Calculated properties

We ran DFT (LDA) on PtFe<sub>7</sub> (Im-3m) and found that its volume is 11.4 Å^3/atom. When In<sub>6</sub>PNAs<sub>4</sub> (Pmm2) (-2.4% biaxial strain in the (001) plane) is calculated with PET-OMat-S (machine-learned potential), the volume is 25.8 Å^3/atom.